Simulation summary

AlCsP2O7 (P21/c)
functional: r²SCAN+rVV10
min ω_opt(Γ): 35 cm^-1
highest phonon frequency at Γ with the non-analytical term correction: 1289 cm^-1